DFT results

nonpolar o-phase (Pbcn) Hf0.5Zr0.5O2 (110) film with 4 layers of metal ions and vacuum on both sides, indexed with a = 5.0 Å, b = 5.7 Å, c = 5.2 Å, alternating Hf/Zr layers, coverage of 3 H2O per 39 Å² surface cell on each side
functional: r²SCAN+rVV10
remark: not checked against measurements; it may have no barrier to the lower form; some molecules are loosely bound and turn easily; sensitive to the arrangement of H; only metastable
mean M–(μ_3-O) bond distance on the face with the lower vacuum energy level: 2.11 Å
avg. O Bader charge (bound to 3 cations, lower-E_vac face): -1.33 e
average bond length d of OH with 1 cation neighbor on the lower-vacuum-level side: 2.09 Å
mean Bader charge on OH coordinated to 1 cation on the lower-vacuum-level side: -0.68 e
average cation–OH bond length for OH coordinated to 2 cations on the lower-vacuum-level face: 2.17 Å
average Bader charge of OH bonded to 2 cations on the surface with the lower vacuum level: -0.70 e